DFT results

formula, space group, system, theory, remark, result
bare (111) facet of bixbyite-structured In2O3, -, "top In atom (originally bonded to 5 O) carrying 3 CF3COO (the surface has 3 H on its O atoms), simulation cell with a 1.78 nm² cross-section parallel to the surface", r²SCAN+rVV10, a state may be metastable, "net Bader charge on the In atom 2.05 e; total Bader charge of the ligands -2.32 e; outward displacement of the In atom 1.02 Å; length of the shortest bond between In and a surface atom 2.12 Å; N_b(In–surface), remaining 3"
Si2CN4, Aea2, In on Si's site, r2SCAN, -, indium Bader net charge at a total defect charge of -1 1.75 e; indium Bader net charge at a total defect charge of -3 0.70 e
zinc-blende SiC, -, carbon-site indium, r2SCAN, -, indium Bader net charge at a total defect charge of +4 0.32 e; indium Bader net charge at a total defect charge of 0 -0.43 e; indium Bader net charge at a total defect charge of -1 -0.58 e
tungstenite (WS2), P63/mmc, tungsten-site indium, r²SCAN+rVV10, this charge state isn't settled, indium Bader net charge at a total defect charge of -1 1.38 e
clean (11-20) surface of AlN, -, "reaction In (adatom) + Al (top layer) → In (top layer) + Al (adatom) (incorporation of an adatom), cell cross-section 1.07 nm² parallel to the surface", r²SCAN+rVV10, -, Bader charge of the In atom (as an adatom) 0.12 e; Bader charge of the In atom (in the top layer) 1.02 e
beta-Ga2O3, C2/m, "gallium-site indium, 4i Wyckoff site, 6 O neighbours, mean distance 2.00 Å", r2SCAN, -, indium Bader net charge at a total defect charge of 0 2.00 e
zinc-blende GeSi, F-43m, germanium-site indium, r2SCAN, -, indium Bader net charge at a total defect charge of 0 0.27 e; indium Bader net charge at a total defect charge of -1 0.25 e
Dy2O3, Ia-3, "In on Dy's site, on the 8a site with 6 O neighbours at a mean 2.28 Å", r2SCAN, -, indium Bader net charge at a total defect charge of 0 1.94 e; indium Bader net charge at a total defect charge of -2 0.77 e
HfO2, P42/nmc, hafnium-site indium, r2SCAN, this charge state isn't settled, indium Bader net charge at a total defect charge of +1 2.02 e
2H-WSe2, P63/mmc, In on W's site, r²SCAN+rVV10, -, indium Bader net charge at a total defect charge of 0 1.18 e; indium Bader net charge at a total defect charge of -2 1.21 e
cubic BAs, -, boron-site indium, r2SCAN, -, indium Bader net charge at a total defect charge of 0 0.68 e
ferroelectric NbLiO3, R3c, lithium-site indium, r2SCAN, -, indium Bader net charge at a total defect charge of +2 2.00 e